Calculated properties

compound; space group; case; functional; remark; result
Ir2NiSi6; C2/m, #12; neutral Ni antisite on the Si site (next to 2 Ir, 2 Ni and 6 Si), 36-atom supercell, elemental reference states; revPBE; doubtful: it includes the strain energy of another functional's geometry; formation energy E_f 0.84 eV
ordered Si0.5Ge0.5; C2/m, #12; -; GLLB-SC; -; computed minimum direct energy gap 1.079 eV